First-principles data

[r2SCAN + SOC] CaCeBr6 (calcium cerium bromide) in C2/m: valence-band spin splitting = 0.00 meV, valence-band spin-splitting strength αv = 0.00 eV Å, CB spin splitting = 0.00 meV, conduction-band spin-splitting coefficient α = 0.00 eV Å
[r2SCAN + SOC] Fr2PbF8 (francium lead fluoride) in C2/m: valence-band spin splitting = 0.00 meV, valence-band spin-splitting strength αv = 0.00 eV Å, CB spin splitting = 0.00 meV, conduction-band spin-splitting coefficient α = 0.00 eV Å
[r2SCAN + SOC] Na8O18Si6Zr in R-3m: valence-band spin splitting = 0.00 meV, valence-band spin-splitting strength αv = 0.00 eV Å, CB spin splitting = 0.00 meV, conduction-band spin-splitting coefficient α = 0.00 eV Å
[r2SCAN + SOC] NaLiTa2S4 in P-3m1: valence-band spin splitting = 0.00 meV, valence-band spin-splitting strength αv = 0.00 eV Å, CB spin splitting = 0.00 meV, conduction-band spin-splitting coefficient α = 0.00 eV Å